First-principles data

## bare anatase TiO2(101), ligand transfer O* + CCl4 → O-CCl3* + Cl*, which hands Cl to a top Ti atom (originally bonded to 5 O), 1.55 nm² cell
r²SCAN+rVV10 results
remark: the saddle may be that of another motion
difference in zero-point energy between the transition state and the adsorbed state (TS minus adsorbed): -0.01 eV
zero-point contribution to the energy of the transition state above the separated reactants: 0.01 eV

## hydroxylated α-Al2O3(0001), with 15.3 bridging OH per nm², reaction O-H* + O-Zn(OH)* → (O)2Zn* + H2O (condensation; following O-H* + ZnMe2 → O-ZnMe* + CH4 and then O-ZnMe* + H2O → O-Zn(OH)* + CH4; the grafted Zn is bonded to one O and two OH of the surface), 1.37 nm² cell
r²SCAN+rVV10 results
ZPE correction to E_a: -0.10 eV
ΔZPE of the reaction to the separated products: -0.10 eV